First-principles data

formula & system & theory & remark & b(⁹¹Zr) (axial hf coupling, A∥ = a + 2b) [MHz] \\
\hline
monoclinic zirconium oxide & defect pair of the H interstitial and a F dopant on an O site, charge +1, spin 1/2, on the O site with 3 Zr at a mean 2.09 Å, about C1 symmetry, nucleus: Zr with 7 O at 2.07 to 2.31 Å, 3.31 Å from the atom with the most spin & PBEsol on HSE06 geometries & hardly checked against measurements for such a metal; this charge is never the stable one; the orbital term is left out, and may be large; the isotropic part lacks core polarization & -2.18 \\